DFT results

Within Boltzmann equation in r2SCAN+U, Ca5Co2Sc2O12 (C2) (remark: without scattering by spins) is found to have a ratio of the lattice thermal conductivity in r2SCAN+U at 300 K in the best direction to that in the worst of 2.3, a lattice thermal conductivity in r2SCAN+U at 300 K in the worst direction of 3.62 W/(m K) and a mean lattice thermal conductivity at 300 K by the Boltzmann equation in r2SCAN+U of 5.25 W/(m K).
Within Boltzmann equation in r2SCAN+U, KFePtO4 (Pmmn) (remark: without scattering by spins) is found to have a ratio of the lattice thermal conductivity in r2SCAN+U at 300 K in the best direction to that in the worst of 5.8, a lattice thermal conductivity in r2SCAN+U at 300 K in the worst direction of 2.40 W/(m K) and a mean lattice thermal conductivity at 300 K by the Boltzmann equation in r2SCAN+U of 8.29 W/(m K).
Within Boltzmann equation in r2SCAN+U, Bi2Fe4O9 (Pbam, no. 55) (remark: without scattering by spins) is found to have a ratio of the lattice thermal conductivity in r2SCAN+U at 300 K in the best direction to that in the worst of 1.3, a lattice thermal conductivity in r2SCAN+U at 300 K in the worst direction of 3.14 W/(m K) and a mean lattice thermal conductivity at 300 K by the Boltzmann equation in r2SCAN+U of 3.72 W/(m K).